Computed values

With DFT (PBEsol), we obtain for a slab cut parallel to the (110) plane of Fe$_3$Ga (≈8 Å thick, Fe → Ru substitution at the outermost Fe sites) an average nearest-neighbour interatomic distance of 2.490 Å, a thickness between the outermost atoms of 7.349 Å and a substituent–host nearest-neighbor distance in the film of 2.500 Å. Calculations on ordered Hf$_{1.5}$Ti$_{1.5}$N$_2$ (#155) with DFT (PBEsol) yield a lattice parameter a of 5.351 Å and a lattice parameter c of 14.83 Å.